DFT results

r²SCAN+rVV10 run on NbFeTe3 homobilayer finished: normal stiffness = 48.2 GPa/nm, shear stiffness = 22.6 GPa/nm, gap between the layers' outermost nuclei = 2.67 Å
r²SCAN+rVV10 run on orthorhombic LiC (011)/orthorhombic MgTe2O5 (001) interface finished: work of separation = 0.271 J/m², shortest distance across = 2.11 Å, interface dipole = -0.0418 eV
r²SCAN+rVV10 with HSE06 band edges run on cubic CdTe (100)/cubic NaF (100) interface finished: valence offset (film less substrate) = 4.60 eV, conduction offset (film less substrate) = -2.95 eV
r²SCAN+rVV10 run on hexagonal BaAgSb (0001)/cubic CdTe (111)B interface, fit 3 finished: work of separation = 1.28 J/m², shortest distance across = 2.86 Å, interface dipole = -2.12 eV